Calculated properties

[r²SCAN] a-In–Ga–Zn–O with cation ratio In:Ga:Zn = 2:1:1, In atom (with a share of the trapped electrons; neighbours O at 2.11, 2.11, 2.35 and 2.43 Å; nearest metal Ga at 2.74 Å; 2.82 Å from the defect) at interstitial H (charge -1; as a hydroxyl; nearest metals In at 2.5 Å, In at 2.7 Å, Zn at 2.7 Å, In at 2.8 Å and Ga at 3.0 Å) (remark: such values missed their lab check, which had only other elements; a learned potential made the glass; metals trap two of the electrons, and in HSE06 such forms are almost never as stable as charge +1; includes a lasting rearrangement of the glass): C_Q (e²qQ/h) of ¹¹⁵In = -366 MHz, EFG asymmetry parameter η = 0.58